{"compound": "tetragonal Fe-Co-Ni compound FeCo4Ni4", "space_group": "I4/mmm, tetragonal", "method": "PBEsol+SOC", "calculated electronic band gap [eV]": 0.00}
{"compound": "In4AlPSb4", "space_group": "Imm2", "method": "HSE06", "calculated electronic band gap [eV]": 0.38}
{"compound": "trigonal GaBNP", "space_group": "P3m1, trigonal", "system": "(11-20) surface, 6.4 Å thick film", "method": "HSE06", "calculated electronic band gap [eV]": 2.44}
{"compound": "hexagonal Sc-Ag-Ga compound ScAgGa", "space_group": "P63/mmc, hexagonal", "method": "HSE06", "calculated electronic band gap [eV]": 0.00}
{"compound": "La-Pd-Sn compound La8PdSn2", "system": "slab model of the (001) surface, roughly 13 angstroms thick, using the ordered phase's crystallographic axes, outermost lanthanum atoms replaced by scandium", "method": "r²SCAN", "calculated electronic band gap [eV]": 0.00}
{"compound": "monoclinic SnSi2Ge3", "space_group": "C2/m, monoclinic", "system": "(110) surface, film thickness: 7.9 Å, termination: H", "method": "HSE06", "calculated electronic band gap [eV]": 1.58}
{"compound": "tetragonal CdAs2 (cadmium diarsenide)", "space_group": "P41212, tetragonal", "system": "(100) surface, 8.4 Å thick film", "experiment": "bulk CdAs2 (tetragonal, I4122): band gap = 1.0 eV", "method": "HSE06", "calculated electronic band gap [eV]": 0.63}
{"compound": "orthorhombic Ti-Cr-Ga compound Ti6CrGa5", "space_group": "Immm, orthorhombic", "system": "(001) surface, 12.0 Å thick film", "method": "HSE06", "calculated electronic band gap [eV]": 0.00}
{"compound": "monoclinic magnesium beryllium telluride MgBe2Te3", "space_group": "Cc, monoclinic", "system": "(010) surface, 18.9 Å thick film", "method": "HISS", "calculated electronic band gap [eV]": 3.02}
{"compound": "tetragonal W-Pd compound WPd3", "space_group": "I4/mmm, tetragonal", "system": "(100) surface, 3.8 Å thick film", "method": "HSE06", "calculated electronic band gap [eV]": 0.00}
{"compound": "hafnium zirconium tin sulfide HfZrSn2S8", "system": "slab model of the (100) surface, ~12 Å thick, outermost S replaced by Se", "method": "r²SCAN", "calculated electronic band gap [eV]": 0.55}
{"compound": "rubidium chromium vanadium chloride RbCrVCl6", "system": "slab model of the (11-20) surface, ~9 Å thick, outermost Cl replaced by F", "method": "r²SCAN", "remark": "doubtful: the gap is so narrow that the bands may be crossed or inverted", "calculated electronic band gap [eV]": 0.10}